DFT results

Q: What does r2SCAN give for RaZnOTe (Cmcm)?
A: The density ρ is 7.25 g/cm3, the energy relative to competing phases is 98 meV per atom and the cohesive energy is 3.74 eV/atom.

Q: What does r2SCAN give for AgCuO2 (P63/mmc)?
A: The density ρ is 7.22 g/cm3, the energy relative to competing phases is -48 meV per atom and the cohesive energy is 3.62 eV/atom.

Q: What does r2SCAN give for Ra5Sc4O11 (Cmce)?
A: The density ρ is 7.16 g/cm3, the energy relative to competing phases is 17 meV per atom, the cohesive energy is 5.98 eV/atom and the total density of states (TDOS) at EF is 0.00 per eV per atom.

Q: What does r2SCAN give for KErS2 (R-3m)?
A: The density ρ is 4.45 g/cm3 and the energy relative to competing phases is -122 meV per atom.

Q: What does r2SCAN give for Pt3B2 (R-3c)?
A: The density ρ is 16.41 g/cm3, the cohesive energy is 6.13 eV/atom and the total density of states (TDOS) at EF is 0.129 per eV per atom.

Task: estimate the r2SCAN result for PaIr3B2 (P6/mmm).
Answer: density ρ 15.84 g/cm3, energy relative to competing phases 535 meV per atom, cohesive energy 6.83 eV/atom and total density of states (TDOS) at EF 0.54 per eV per atom

Q: What does r2SCAN+rVV10 give for Th2PtSnGe2 (Imm2) (non-spin-polarized)?
A: The density ρ is 10.85 g/cm3, the cohesive energy is 5.91 eV/atom and the total density of states (TDOS) at EF is 0.279 per eV per atom.

Task: estimate the r2SCAN result for Ni2Cu5Zn4 (I4/mmm).
Answer: density ρ 8.86 g/cm3, energy relative to competing phases 20 meV per atom, cohesive energy 3.27 eV/atom and total density of states (TDOS) at EF 0.33 per eV per atom

Task: estimate the r2SCAN+rVV10 result for Cs2S (Fm-3m).
Answer: density ρ 3.76 g/cm3, energy relative to competing phases 15 meV per atom and cohesive energy 2.81 eV/atom
In experiments on Cs2S (Pnma), the density is 4.19 g/cm³ (direct density measurement) and the cohesive energy is 191 kcal/mol (298 K).

Q: What does r2SCAN give for CaRe4Al8 (I4/mmm)?
A: The density ρ is 7.84 g/cm3, the energy relative to competing phases is 40 meV per atom, the cohesive energy is 5.02 eV/atom and the total density of states (TDOS) at EF is 0.42 per eV per atom.

Task: estimate the r2SCAN result for CaThGe3 (Cmcm).
Answer: density ρ 6.95 g/cm3, energy relative to competing phases 91 meV per atom, cohesive energy 4.54 eV/atom and total density of states (TDOS) at EF 0.34 per eV per atom

Q: What does PBE give for NbSeS (R3m) (non-spin-polarized)?
A: The density ρ is 4.91 g/cm3, the cohesive energy is 5.19 eV/atom and the total density of states (TDOS) at EF is 1.00 per eV per atom.